Calculated properties

DFT (r2SCAN) run on orthorhombic Ga4Ag4Sr3 in Immm, (1 0 1) facet finished: work function = 2.83 eV
r2SCAN+rVV10 run on tetragonal ordered Ag2Te0.5S2.5 in I4/m, (0 0 1) facet finished: work function = 4.88 eV